OsBa3O6 (P-1, no. 2) / HSE06 hybrid DFT / calculated minimum direct band gap: 1.06 eV